Computed values

When In3GaP3As (space group Cm, no. 8) (+2.4% (001) biaxial strain) is calculated with evGW@r2SCAN, the calculated minimum direct band gap is 0.892 eV.
When Ag2Te2Se (space group C2/m, no. 12) is calculated with HSE06, the lowest optical-branch frequency at the BZ center (negative for an imaginary mode) is 36.81 cm⁻¹.
We ran HSEsol on CaCu2SiSe4 (space group I-42m, no. 121) and found that its incompressibility is 55 GPa.
We ran M05-2X on Sc3BiSeTe5 (space group Cm) (+1% biaxial strain in the (100) plane) and found that its calculated VBM–CBM gap is 3.49 eV.
We ran r2SCAN on AgGaZn5 (space group P4/mmm, no. 123) and found that its V/N is 16.2 Å³/atom.
We ran r2SCAN+rVV10 on CuO (space group P42/mmc, no. 131) (+4.5% biaxial strain in (100), no Poisson relaxation) and found that its calculated VBM–CBM gap is 0.00 eV.
When Sn2Ge2PAs3 (space group C2) is calculated with HSE06, the calculated VBM–CBM gap is 0.00 eV.
We ran PBEsol on HfTi3Ge2 (space group Fmm2) and found that its E_form is -0.63 eV atom⁻¹.
We ran r2SCAN+rVV10 on IrRh (space group Pmmn, no. 59) and found that its V/N is 13.8 Å³/atom.
When Ag3VS2Se2 (space group Cmm2, no. 35) is calculated with PBEsol, the calculated minimum direct band gap is 0.865 eV.
We ran HISS on ordered Hg0.5Zn0.5Te (space group I-42d, no. 122) (at 3 GPa) and found that its calculated VBM–CBM gap is 1.59 eV.
When KLi2SbS4 (space group I-42m, no. 121) (+4.5% shear deformation between [110] and [001]) is calculated with HSE06, the calculated minimum direct band gap is 3.273 eV.